Calculated properties

Within DFT-r2SCAN, tetragonal RuNi$_{3}$Al$_{4}$ in P4/mmm, no. 123 is found to have an elastic constant C$_{33}$ of 271.6 GPa, an elastic constant C$_{44}$ of 135.0 GPa, an isotropic Poisson ratio (VRH) of 0.268, a polycrystalline longitudinal elastic wave velocity v$_{l}$ of 7.026 km/s, a S-wave velocity of the polycrystalline material of 3.953 km/s and an elastic-constant Debye temperature T$_{D}$ of 569.6 K. CoPt in Pmma (at 20 GPa) was studied in DFT-PBEsol, where its bulk modulus B equals 347 GPa.